DFT results

1. PdRhTi4 (#123): mBEEF density of states within about 0.2 eV of the Fermi energy 0.596 states/eV per atom
2. γ-CuTi-type AgTi: HSE06 density of states within about 0.2 eV of the Fermi energy 0.303 states/eV per atom, average v_F 4.333 10⁵ m/s